DFT results

r2SCAN+rVV10 predicts that S adsorbed on clean ZrN(100), coverage 19.1 nm⁻² (lateral cell area of 0.84 nm²) (remark: a rebuilt layer, which a real surface needn't reach; from a provisional projection; the slab may be too thin) has a mean ICOHP of the intact Zr–N back bonds before modification, for surface Zr bonded to 1 S of the added atoms of -3.16 eV and a mean ICOHP of the intact Zr–N back bonds after modification, for surface Zr bonded to 1 added S of -4.09 eV.